Computed values

Formula	Case	Theory	Quadrupole coupling eQVzz/h of ¹⁴N [MHz]	Net spin on the atom (in its Voronoi cell) [electrons]
wurtzite aluminium nitride	nitrogen–yttrium complex (N_i–Y_Al), charge +2, spin 1/2, about C1 symmetry, nucleus: N with 1 N at 1.19 Å, 1 Al at 1.88 Å and 1 Y at 2.35 Å, part of the defect and with the most spin	r2SCAN on HSE06 geometries	4.23	0.520
wurtzite gallium mononitride	technetium atom occupying a gallium lattice site, charge +1, spin 1/2, about Cs symmetry, nucleus: N with 1 Tc at 1.92 Å and 3 Ga at 1.98 to 2.01 Å, 1.92 Å from the atom with the most spin	r2SCAN on HSE06 geometries	0.10	0.049